Formula & Symmetry & Functional & Result \\
\hline
HfRuSi & Ima2 & r²SCAN & mean Hf Bader volume 12.8 Å3; mean Ru Bader volume 18.2 Å3; mean Si Bader volume 15.4 Å3 \\
cubic Hf4CN3 & Pm-3m, No. 221 & r²SCAN & mean Hf Bader volume 11.1 Å3; mean C Bader volume 13.6 Å3; mean N Bader volume 12.2 Å3 \\
tetragonal NiZnGa4 & I4/mcm, No. 140 & r²SCAN & mean Ni Bader volume 13.4 Å3; mean Zn Bader volume 13.8 Å3; mean Ga Bader volume 16.1 Å3 \\
rhombohedral CaCu6Ga12 & R-3m, No. 166 & r²SCAN & mean Ca Bader volume 15.4 Å3; mean Cu Bader volume 14.4 Å3; mean Ga Bader volume 17.2 Å3 \\
orthorhombic FePt3Cu2 & Cmmm, No. 65 & r²SCAN & mean Fe Bader volume 9.4 Å3; mean Pt Bader volume 17.3 Å3; mean Cu Bader volume 10.2 Å3 \\
rhombohedral RaAm(CO3)2F & R-3m, No. 166 & r²SCAN & mean Ra Bader volume 26.7 Å3; mean Am Bader volume 16.6 Å3; mean C Bader volume 3.1 Å3; mean O Bader volume 13.3 Å3; mean F Bader volume 15.3 Å3 \\
trigonal FeZrSbO6 & P312, No. 149 & r2SCAN+U & mean Fe Bader volume 7.5 Å3; mean Zr Bader volume 10.4 Å3; mean Sb Bader volume 8.7 Å3; mean O Bader volume 12.9 Å3 \\
tetragonal Ti4Fe3Pt & P4/mmm, No. 123 & r²SCAN & mean Ti Bader volume 9.9 Å3; mean Fe Bader volume 16.4 Å3; mean Pt Bader volume 23.5 Å3 \\
tetragonal Mn3Rh4Si & I4/mmm, No. 139 & r²SCAN & mean Mn Bader volume 10.1 Å3; mean Rh Bader volume 16.7 Å3; mean Si Bader volume 11.2 Å3 \\
orthorhombic PrRhSi2 & Cmcm, No. 63 & r²SCAN & mean Pr Bader volume 19.9 Å3; mean Rh Bader volume 20.8 Å3; mean Si Bader volume 17.4 Å3 \\
triclinic YScMg3 & P-1, No. 2 & r²SCAN & mean Y Bader volume 24.5 Å3; mean Sc Bader volume 25.8 Å3; mean Mg Bader volume 24.9 Å3 \\
trigonal Ti8C3As2N3 & P-3m1, No. 164 & r²SCAN & mean Ti Bader volume 8.4 Å3; mean C Bader volume 12.9 Å3; mean As Bader volume 20.2 Å3; mean N Bader volume 11.9 Å3 \\
tetragonal HfZr12Al3 & P4/mmm, No. 123 & r²SCAN & mean Hf Bader volume 25.0 Å3; mean Zr Bader volume 20.5 Å3; mean Al Bader volume 24.9 Å3 \\
rhombohedral In & R-3m, No. 166 & r²SCAN & mean In Bader volume 26.3 Å3 \\
rhombohedral Cs2LiMoCl6 & R-3m, No. 166 & r2SCAN+U+rVV10 & mean Cs Bader volume 35.4 Å3; mean Li Bader volume 3.6 Å3; mean Mo Bader volume 13.9 Å3; mean Cl Bader volume 29.7 Å3 \\
monoclinic RbKVSeS2 & C2/m, No. 12 & r2SCAN+rVV10 & mean Rb Bader volume 28.9 Å3; mean K Bader volume 21.5 Å3; mean V Bader volume 10.6 Å3; mean Se Bader volume 43.6 Å3; mean S Bader volume 35.6 Å3 \\
triclinic Ca2MgCr2O8·2H2O & P-1, No. 2 & r2SCAN+U & mean Ca Bader volume 12.0 Å3; mean Mg Bader volume 4.7 Å3; mean Cr Bader volume 7.6 Å3; mean O Bader volume 14.8 Å3; mean H Bader volume 1.3 Å3 \\
La2CrVS6 & P21/c & r²SCAN & mean La Bader volume 20.0 Å3; mean Cr Bader volume 9.8 Å3; mean V Bader volume 9.9 Å3; mean S Bader volume 24.5 Å3 \\
Ir5BeGa4 & P4/mmm & r²SCAN & mean Ir Bader volume 18.5 Å3; mean Be Bader volume 2.1 Å3; mean Ga Bader volume 9.5 Å3 \\
Mg2Ta2FeCoIr2 & P-4m2 & r²SCAN & mean Mg Bader volume 4.8 Å3; mean Ta Bader volume 14.1 Å3; mean Fe Bader volume 14.8 Å3; mean Co Bader volume 15.1 Å3; mean Ir Bader volume 25.0 Å3 \\
hexagonal Ba7Sc6Al2O19 & P63/mmc, No. 194 & r²SCAN & mean Ba Bader volume 24.3 Å3; mean Sc Bader volume 8.4 Å3; mean Al Bader volume 3.4 Å3; mean O Bader volume 14.9 Å3 \\
monoclinic Rb2Na3IO6 & C2/m, No. 12 & r²SCAN & mean Rb Bader volume 23.3 Å3; mean Na Bader volume 9.0 Å3; mean I Bader volume 8.8 Å3; mean O Bader volume 16.4 Å3 \\
Sn2MoO6 & P321 & r2SCAN+U & mean Sn Bader volume 10.1 Å3; mean Mo Bader volume 10.3 Å3; mean O Bader volume 12.6 Å3 \\
orthorhombic MnPd6Al5 & Cmmm, No. 65 & r²SCAN & mean Mn Bader volume 11.0 Å3; mean Pd Bader volume 21.2 Å3; mean Al Bader volume 6.8 Å3 \\